Calculated properties

compound & symmetry & system & theory & remark & calculated widest gap near the Fermi level [eV] & net spin moment of the cell [μB] & largest spin moment on one atom [μB] \\
\hline
orthorhombic Cd$_{4}$Se$_{3}$Te & Pmm2 & Al$_{Cd}$ center (next to 4 Se), 25% Al doping & PBE0 & doubtful & 1.046 & 0.000 & 0.000 \\